Calculated properties

- Sc3Ni7B2 (space group R-3m): DFT-r2SCAN closest Ni–B contact distance 2.01 Å, NN Ni–Ni separation 2.44 Å, closest Sc–B contact distance 2.83 Å, closest Sc–Ni contact distance 2.83 Å
- Gd2HgO4 (space group C2/m): DFT-r2SCAN splitting between the top valence band and the next same-spin band 0.00 eV